Computed values

ordered In0.5Al1.5O3 (space group Cm), +0.8% biaxial strain in the (001) plane / DFT (PBEsol) / maximum first-shell In–neighbour separation r_max: 2.066 angstrom / strain perpendicular to the (001) plane: -0.721 %
La3Ti2N3O4 (space group I-4m2), -4.5% biaxial strain in the (001) plane / DFT (PBEsol) / calculated lowest direct bandgap: 1.142 eV